Co1 Cr1 V2 in No. 123 / PBEsol+DMFT / largest lasting moment of a d shell in the paramagnet: 0.460 μB / largest instantaneous moment of a d shell: 1.894 μB / mass enhancement of the quasiparticles: 1.520